- 4H-SiC, Cu replacing Si, 4H polytype, charge 0, spin 3/2, on the hexagonal site of Si, about C3v symmetry, nucleus: C with 4 Si at 1.88 to 1.90 Å, 4.77 Å from the atom with the most spin, mean of 3 alike: PBEsol on HSE06 geometries A$_{iso}$(¹³C) 2.79 MHz, anisotropic ¹³C HFC A$_{aniso}$ (A∥ = A$_{iso}$ + 2A_aniso) 1.13 MHz, Voronoi spin population of the atom 0.031 electrons